Computed values

| Formula | Symmetry | Case | experiment | Theory | Remark | Result |
|---|---|---|---|---|---|---|
| sinoite (disilicon dinitride oxide) | - | missing Si atom, net spin 0 μB at charge 0 and 1 μB at charge -1, in a metastable form at charge 0 | - | HISS | a lower electronic state was found; one charge is never the lowest (negative U); such values missed their lab check | Eem^vert (e⁻ capture, initial q = 0) 3.19 eV; vertical hole photoionization energy of the defect in charge state 0 4.24 eV |
| Al3Ir | P63/mmc | - | c = 7.756 Å (Na3As type) | DFT (r2SCAN) | - | length of lattice vector a 4.272 Å; unit cell dimension c 7.745 Å |
| the gas-phase dissociative ionization e⁻ + GaCl(NH2)2 → GaCl(NH2) + NH2⁺ + 2 e⁻ | - | - | - | ωB97M-V//ωB97X-D3(BJ) | not checked against measurements | reaction threshold energy from thermochemistry at 0 K 14.87 eV |
| amorphous In-Ga-Zn oxide (In:Ga:Zn = 1:2:1) | - | O atom (bonded to 1 In and 2 Ga; 3.59 Å from the defect) at interstitial H (charge +1; as a hydroxyl; nearest metals Zn at 2.4 Å, Ga at 2.4 Å, In at 2.4 Å, Ga at 2.8 Å and In at 2.8 Å) | - | HSE06 on r²SCAN geometries | such values missed their lab check; a learned potential made the glass | nuclear quadrupole coupling constant C_Q of ¹⁷O 6.58 MHz |
| amorphous SiO₂ film surface with an areal OH density of 4.1/nm² | - | reaction O-H* + Ru(acac)3 → O-Ru(acac)2* + Hacac (Ru(acac)3 = tris(acetylacetonato)ruthenium) at a full inhibitor layer of bis(dimethylamino)dimethylsilane (bound by SiMe2(NMe2)2 + H* → SiC4H12N* + C2H7N; 2.1 per nm²), 1.45 nm² cell, gas at 10 Pa | - | transition-state theory on r²SCAN+rVV10 | not checked against measurements; crowded by its periodic images; one patch of a glass that a learned potential made; the slab has a lower form; with estimated vibrations | log10 of the net rate per site in s⁻¹ at 150 °C, ignoring competing reactions -32.5; log10 of the net rate per site in s⁻¹ at 250 °C, ignoring competing reactions -27.3; log10 of the net rate per site in s⁻¹ at 350 °C, ignoring competing reactions -23.7 |
| 2H-aluminum nitride | - | Al-site P, charge -3, spin 1/2, about C1 symmetry, nucleus: Al with 4 N at 1.86 to 1.92 Å and 1 P at 2.55 Å, 2.55 Å from the atom with the most spin | - | hybrid DFT (HSE06) | this charge is never the stable one; rough, as it's sensitive to the k-mesh; the isotropic part lacks core polarization | aluminum-27 A-tensor principal value closest to zero -5.10 MHz; ²⁷Al principal hyperfine constant Aii (middle in magnitude) -8.22 MHz; principal ²⁷Al hyperfine coupling of largest magnitude -9.18 MHz |
| dissociative ionization of gaseous GaF₂(OH) to GaF₂⁺ + OH + 2e⁻ by electron impact | - | - | - | PBE0-D3(BJ)//ωB97X-D3(BJ) | not checked against measurements | reaction threshold energy from thermochemistry at 0 K 13.36 eV |
| TiN(001)/a-Al₂O₃/TiN(001) stack with 5.2 extra O atoms per nm² | - | O atom (bonded to 2 Al at 1.83 to 1.91 Å and 1 Y at 2.26 Å; bonded to the added Y; 4.2 Å into the amorphous Al2O3 from the electrode's outer plane) at Y on Al's site (3.6 Å into the amorphous Al2O3 from the electrode's outer plane) in a stack | - | PBEsol ΔSCF on r²SCAN geometries | atoms' shifts narrowly missed their lab check; one small model of the interface; the stack has a lower, rebuilt form; includes a wider rearrangement of the stack; atoms move off their sites; the oxide's binding energies are probably too high | EB(O 1s) relative to EF, calibrated to one measured peak 530.08 eV |
| coupled transfer of 2 e⁻ and 2 H⁺ to the [Pt(OH)₅(H₂O)]⁻ anion in water to form [Pt(OH)₃(H₂O)]⁻ plus 2 H₂O | - | - | - | PBE0-D3(BJ)/SMD//B3LYP-D4 with no outer waters | the same calculation in ωB97M-V/SMD missed its lab check; the method's mean absolute error on like measurements is 0.38 V | standard electrode potential vs SHE 0.90 V |
| NH₂⁺ + GaH(NH₂) + 2e⁻ fragmentation channel of gas-phase GaH(NH₂)₂ under electron impact | - | - | - | ωB97M-V//ωB97X-D3(BJ) | not checked against measurements | reaction threshold energy from thermochemistry at 0 K 14.98 eV |
| amorphous InGaZnO4 | - | O atom (bonded to 1 In and 2 Ga; 2.89 Å from the defect) at interstitial H (charge -1; as a hydroxyl; nearest metals Ga at 2.5 Å, Zn at 2.7 Å, In at 3.0 Å, In at 3.2 Å and Zn at 3.6 Å) | - | HSE06 on r²SCAN geometries | such values missed their lab check; a learned potential made the glass; metals trap two of the electrons, and in HSE06 such forms are almost never as stable as charge +1; includes a lasting rearrangement of the glass | nuclear quadrupole coupling constant C_Q of ¹⁷O 5.30 MHz |
| Al₇BN₈ | Cm | B-site Mo, an ordered alloy | - | DFT (r2SCAN) | - | net atomic charge of Mo from Bader analysis, defect charge state +3 2.35 e; net atomic charge of Mo from Bader analysis, defect charge state +2 2.12 e; net atomic charge of Mo from Bader analysis, defect charge state +1 1.86 e; net atomic charge of Mo from Bader analysis, defect charge state -1 1.16 e |